Calculated properties

crystal & space group & case & functional & remark & result \\
\hline
one adsorbed indium atom on a dimerized Si(100)-(2×1) surface whose dimer atoms each carry a single hydrogen atom & - & - & transition-state theory on rev-vdW-DF2 with r2SCAN+rVV10's prefactor & the same calculation in r2SCAN+rVV10 missed its lab check on barriers & jump rate per path in the next-easiest direction after the easiest at 25 °C 1e+06 s⁻¹; jump rate per path in the next-easiest direction after the easiest at 100 °C 1.5e+07 s⁻¹; jump rate per path in the next-easiest direction after the easiest at 250 °C 3.2e+08 s⁻¹; jump rate per path in the next-easiest direction after the easiest at 400 °C 1.8e+09 s⁻¹ \\
rearranged form of fluorinated monoclinic ZrO2(-111), with F, after replacing 3.0 O per nm² by 2 F each & - & reaction O(surface) + 2 HF(g) → 2 F(surface) + H2O(g), 1.33 nm² cell & HSE06//r2SCAN+rVV10 & not checked against measurements; a rebuilt layer, which a real surface needn't reach & average ΔE of reaction over the coverage range from 2.3 per nm² to the present coverage -0.85 eV \\
aqueous cleavage of the Sn-O bond of Sn(OH)3-OIn(OH)2(H2O) (a cluster model of an oxide of In, Ga, Zn or Sn, such as IGZO or ITO) by F⁻ & - & 3 further explicit waters, etchant at 1 mol/L, a path on which the metal first binds the new group & LC-ωPBE-D3(BJ)/SMD//B3LYP-D4 & this method missed its lab check; the change with temperature is unreliable; the metal has fewer neighbors than in many solids, so may react far more easily than its film; the metal may hold too few waters; ωB97M-V's barriers on metals are below measured ones; forms with a further bridge, which can be much lower, were left out & log10(k$_{Eyring}$/s⁻¹) per bond at 80 °C with 1 mol/L etchant 4.6 \\
interstitial H near the Ge(001)/HfO$_{2}$ interface & - & 0.2 Å into the Ge from interface 1, the upper (001) face of Ge against HfO2, bonded to 1 O at charge +1, bonded to 1 O at charge -1 & hybrid DFT (HSE06) & one site in one model; its rebonding leaves an atom further out short of a bond & total spin magnetisation in charge state 0 1 μB; nearest-neighbor distance of the H atom, to Ge, charge state 0 1.538 Å; intrinsic atomic orbital charge, H atom, q = 0 -0.07 e; maximum Hirshfeld spin moment on a single atom (Ge), charge state 0 0.40 μB \\
(0001)-oriented α-Al$_{2}$O$_{3}$ with a hydroxylated surface, 15.3 bridge-bonded OH per nm² & - & reaction O-H* + Fe(iPr-amd)2 → O-Fe(iPr-amd)* + HiPr-amd (first ligand exchange; iPr-amd = N,N'-diisopropylacetamidinato), 1.37 nm² cell & rev-vdW-DF2//r2SCAN+rVV10 & r2SCAN+rVV10 missed its lab check on barriers & overall kinetic barrier for reaction and desorption (largest cumulative climb between any state and a later one) 0.77 eV \\
β-N$_{4}$Si$_{3}$ & - & Ta interstitial ($\mathrm{Ta_{i}}$), net spin 0 μB at charge -1 and 1 μB at charge -2, in a metastable form at charge -1 & HISS & one charge is never the lowest (negative U); a lower electronic state was found; the same atoms are lower as another defect; such values missed their lab check & Franck–Condon relaxation energy in charge state -1 after a vertical transition from charge state -2 0.61 eV; Huang–Rhys factor in charge state -1, starting from the geometry of charge state -2 11; effective mode energy in charge state -1, one-dimensional -1/-2 configuration coordinate 44 meV; Franck–Condon relaxation energy in charge state -2 after a vertical transition from charge state -1 0.60 eV; Huang–Rhys factor in charge state -2, starting from the geometry of charge state -1 10; effective mode energy in charge state -2, one-dimensional -1/-2 configuration coordinate 46 meV \\
reaction Sc(acac)2* → Sc(CH3C(O)CHC(CH2)O)(acac)* + H* on Sc/Si-terminated ScSi(010) (axes c < a < b) & - & acac: acetylacetonate & harmonic transition-state theory on r2SCAN+rVV10//rev-vdW-DF2 & the same calculation in rev-vdW-DF2 missed its lab check on barriers & log10 k$_{f}$(200 °C) in s⁻¹ 5.1; log10 k$_{f}$(300 °C) in s⁻¹ 6.5; log10 k$_{f}$(400 °C) in s⁻¹ 7.5; log10 of the reverse reaction rate per site in s⁻¹ at unit coverages and 300 °C 1.5 \\
gaseous ZrCl & - & name: zirconium monochloride & binary-encounter-Bethe (BEB) theory on Hartree-Fock orbitals with an ωB97M-V threshold & not checked against measurements; a ground state's spin is unsure & total electron ionization cross section at 8 eV 0.807 Å²; total electron ionization cross section at 10 eV 2.00 Å²; total electron ionization cross section at 12 eV 2.96 Å²; total electron ionization cross section at 15 eV 4.79 Å²; total electron ionization cross section at 20 eV 7.04 Å²; total electron ionization cross section at 30 eV 9.22 Å² \\
Al$_{7}$BN$_{8}$ & Cm, No. 8 & Ce incorporated on the B sublattice (CeB), an ordered alloy, in the growth that favours it most, with chemical potentials relative to the elements of -1.63 eV for Ce and -0.94 eV for B & r2SCAN with HSE06 band edges & not converged with the cell's size; the host itself is unstable; the chemical potentials are unsure; not checked against measurements & formation energy at the VBM for charge state -2 9.72 eV \\
P on Si's site near the interface of HfO2 on Si(001) & - & 0.4 Å into the Si from interface 1, the upper (001) face of Si against HfO2 & DFT (r2SCAN) & one site in one model; one charge is only metastable; the same calculation in HSE06 missed its lab check & 0/-1 trap level above the silicon valence band edge -0.07 eV \\
rocksalt-structured Al$_{0.75}$Sc$_{0.25}$N with 2.08% of its cation sites taken by Zn and 2.08% by Zr & - & stress-free, one quasi-random Al34Sc12ZrZnN48 cell & HSE06 on r2SCAN+rVV10 geometries & this method missed its lab check & calculated bandgap (counting any defect levels) 2.7 eV \\
CH$_{3}$CH(CH$_{3}$)OH* → CH$_{3}$CH(CH$_{3}$)O* + H* on Ru(0001) precovered with 2.9 PF$_{3}$/nm² & - & 1.02 nm² cell & r2SCAN+rVV10//rev-vdW-DF2 & the same calculation in rev-vdW-DF2 missed its lab check on clean surfaces' barriers; any barrier to entering the layer is left out & E$_{a}$,app (from the gas-phase reactant) -0.41 eV \\
O$_{4}$SnZn$_{2}$ & P4$_{1}$22, No. 91 & Na incorporated on the Zn sublattice (NaZn), on the 4a site with 6 O neighbours at a mean 2.12 Å & r2SCAN with HSE06 band edges + a polaron self-interaction correction & may be too deep; the host's gap may be too narrow; this method missed its lab check & acceptor ionization energy (0/-1) 0.86 eV; (0/-1) defect level below the bottom of the conduction band 2.41 eV \\
a-HfO$_{2}$/a-InGa$_{3}$Zn$_{2}$O$_{8}$ stack & - & O vacancy with added 2 F (charge 0; 1.4 Å into the amorphous HfO2 from the interface; nearest its centre are F at 0.8 Å, F at 1.6 Å and Hf at 1.9 Å) in a stack & PBEsol on HSE06 geometries & atoms' shifts narrowly missed their lab check; one small model of the interface; includes a wider rearrangement of the stack & defect-induced initial-state Zn 2p core-level shift for one atom 4.8 Å from the defect center 0.08 eV \\
transition state in the aqueous cleavage of the Si-O bond of Si(OSiH3)(CH3)2-OSiH3 (a cluster model of a low-k organosilicate) by two HF & - & 3 further explicit waters, etchant at 1 mol/L, its parts already together, direct path with no adduct; at this point: Si-F forms, Si-O breaks and 5 H transfers & ωB97M-V/SMD//B3LYP-D4 & - & Wiberg bond index (WBI) for the Si-O bond to the departing group 0.43; IAO-derived charge of the silicon center 1.68 e; intrinsic atomic orbital (IAO) charge of the departing oxygen -0.94 e; WBI(Si–F, forming) 0.36 \\
monoclinic HfO$_{2}$ & - & S–In complex (SO–InHf), charge 0, spin 1/2, on the O site with 3 Hf at a mean 2.08 Å, about C1 symmetry, nucleus: Hf with 6 O at 2.04 to 2.22 Å and 1 S at 2.84 Å, 2.84 Å from the atom with the most spin & hybrid DFT (HSE06) & this charge is never the stable one; the isotropic part lacks core polarization & ¹⁷⁷Hf Fermi contact hyperfine interaction 9.56 MHz; dipolar ¹⁷⁷Hf hyperfine coupling constant T (A∥ = a$_{iso}$ + 2T) 3.67 MHz \\